TASK on r²SCAN geometries run on InGaZnO4:Ti (R3m, 25% substitution on the In site, [Ti] = 3.1×10²¹ cm⁻³), crystal with Ga and Zn in separate layers, periodic array of neutral dopants, at the undoped r2SCAN lattice, no spin-orbit coupling (remark: not checked against measurements; dopant states pin the Fermi level, so the carrier count is an estimate) finished: mean energy of the second-lowest majority-spin Ti d level in the conduction band (above the valence band edge) = 4.20 eV, bottom of the second-lowest majority-spin Ti d level in the conduction band (above the valence band edge) = 4.05 eV, top of the second-lowest majority-spin Ti d level in the conduction band (above the valence band edge) = 4.34 eV, filling of the second-lowest majority-spin Ti d level in the conduction band = 0.0 %, share on Ti of the second-lowest majority-spin Ti d level in the conduction band = 85 %